{"compound": "4H-SiC", "system": "Mo_Si center, 1×10²⁰ cm⁻³ defects of charge +2 on quasi-cubic Si sites of the 4H lattice, mean over crystal directions, ignoring scattering by free carriers", "method": "PBEsol (partly with r2SCAN force constants) + T-matrix and Boltzmann transport", "remark": "the same calculation in r2SCAN missed its lab check on dopants that give free carriers; the defect's scattering is probably a little low; from a small supercell, whose images affect the defect strongly", "loss of lattice thermal conductivity (LTC) at room temperature [%]": 64, "300 K thermal resistivity rise due to defects [m K/kW]": 4.1}